formula, symmetry, case, functional, energy of substitution [eV]
CaY2ZrAs4, "P2/m, #10", "Si(As) center (next to 1 Ca, 3 Y and 2 Zr), 1 in every 16 substituted", PET-MAD-S 1.6 (machine-learned potential), 2.2